DFT results

Within r2SCAN+rVV10, a BaTiO₃/BaSnO₃ superlattice (perovskite structure, (111) orientation) (1 and 1 cation planes in turn, stress-free, space group Fm-3m) (remark: not checked against measurements) is found to have a largest deviation of O from its ideal lattice site of 0.05 angstrom. perovskite SrTiO3 with 2 Er for Ti and 1 O vacancy in 8 formula units (lowest arrangement found, stress-free, space group P1) was studied in r2SCAN+rVV10 (remark: not checked against measurements), where its largest deviation of O from its ideal lattice site equals 0.70 angstrom. Y-substituted SrZrO₃ perovskite (2 Y replacing Zr, 1 O vacancy, 8-f.u. cell) (lowest arrangement found, stress-free, space group Pm) was studied in r2SCAN+rVV10 (remark: not checked against measurements), where its largest deviation of O from its ideal lattice site equals 0.73 angstrom. Within r2SCAN+rVV10, TiO₂:La,Sb (rutile, 1 La_Ti + 1 Sb_Ti in 16 f.u.) (lowest arrangement found, stress-free, space group P1) (remark: not checked against measurements; the rutile cell is partly reconstructed; the rutile cell can't hold a distortion that may lower it) is found to have a largest deviation of O from its ideal lattice site of 0.51 angstrom. Within r2SCAN+rVV10, perovskite BaZrO3 with 1 Y for Zr and 1 interstitial H in 8 formula units (lowest arrangement found, stress-free, space group P1) (remark: not checked against measurements) is found to have a largest deviation of O from its ideal lattice site of 0.50 angstrom, an average H bond length of 0.977 angstrom, a shortest H–ligand distance of 0.977 angstrom and an effective number of neighbours coordinating hydrogen of 1.